{"formula": "MoAs2", "sg": "C2/m", "case": "at 5 GPa", "xc": "PET-OMAD-S (machine-learned potential)", "polycrystalline shear modulus in the Voigt-Reuss-Hill approximation [GPa]": 93.00, "Young's modulus E in the Hill approximation [GPa]": 235.4, "isotropic Poisson ratio (VRH)": 0.266, "aggregate compressional wave velocity VP [km/s]": 5.856, "transverse acoustic velocity vT in polycrystalline form [km/s]": 3.308, "elastic-constant Debye temperature TD [K]": 434.6}
{"formula": "MgZnO2", "sg": "#115", "xc": "LDA", "polycrystalline shear modulus in the Voigt-Reuss-Hill approximation [GPa]": 44.76, "Young's modulus E in the Hill approximation [GPa]": 121.7, "elastic tensor component C11 [GPa]": 232.3, "elastic tensor component C12 [GPa]": 79.48, "elastic tensor component C13 [GPa]": 130.4}
{"formula": "SrGa2O4", "sg": "#11", "xc": "SevenNet-0 (machine-learned potential)", "polycrystalline shear modulus in the Voigt-Reuss-Hill approximation [GPa]": 57.16, "Young's modulus E in the Hill approximation [GPa]": 148.5, "isotropic Poisson ratio (VRH)": 0.299, "aggregate compressional wave velocity VP [km/s]": 6.028, "transverse acoustic velocity vT in polycrystalline form [km/s]": 3.228, "elastic-constant Debye temperature TD [K]": 461.4}
{"formula": "In3GaB2As6", "sg": "#156", "xc": "MACE-MPA-0 (machine-learned potential)", "polycrystalline shear modulus in the Voigt-Reuss-Hill approximation [GPa]": 24.67, "Young's modulus E in the Hill approximation [GPa]": 65.71, "elastic tensor component C11 [GPa]": 97.40, "elastic tensor component C12 [GPa]": 48.61, "elastic tensor component C13 [GPa]": 41.08, "elastic tensor component C33 [GPa]": 133.2}
{"formula": "Al4P3As", "sg": "#156", "xc": "SevenNet-l3i5+D3(BJ) (machine-learned potential)", "polycrystalline shear modulus in the Voigt-Reuss-Hill approximation [GPa]": 37.73, "Young's modulus E in the Hill approximation [GPa]": 99.23, "elastic tensor component C11 [GPa]": 148.7, "elastic tensor component C12 [GPa]": 70.69, "elastic tensor component C13 [GPa]": 51.75, "elastic tensor component C33 [GPa]": 158.9}
{"formula": "In3Al3P5N", "sg": "#156", "xc": "PBEsol", "polycrystalline shear modulus in the Voigt-Reuss-Hill approximation [GPa]": 38.35, "Young's modulus E in the Hill approximation [GPa]": 99.54, "elastic tensor component C11 [GPa]": 138.2, "elastic tensor component C12 [GPa]": 54.83, "elastic tensor component C13 [GPa]": 47.83, "elastic tensor component C33 [GPa]": 162.0}
{"formula": "HfTiGe", "sg": "#139", "xc": "SevenNet-l3i5 (machine-learned potential)", "polycrystalline shear modulus in the Voigt-Reuss-Hill approximation [GPa]": 44.85, "Young's modulus E in the Hill approximation [GPa]": 119.8, "elastic tensor component C11 [GPa]": 159.0, "elastic tensor component C12 [GPa]": 104.2, "elastic tensor component C13 [GPa]": 93.69, "elastic tensor component C33 [GPa]": 194.8}
{"formula": "CaSnS2", "sg": "#123", "xc": "PET-OMat-S (machine-learned potential)", "polycrystalline shear modulus in the Voigt-Reuss-Hill approximation [GPa]": 30.53, "Young's modulus E in the Hill approximation [GPa]": 77.20, "structural energy difference relative to the P21/m form [meV/atom]": -3.99, "isotropic Poisson ratio (VRH)": 0.264, "aggregate compressional wave velocity VP [km/s]": 5.006, "transverse acoustic velocity vT in polycrystalline form [km/s]": 2.833}